First-principles data

Na2Mg2WO6 (space group C2/m)
functional: HSE06
calculated E_gap: 4.79 eV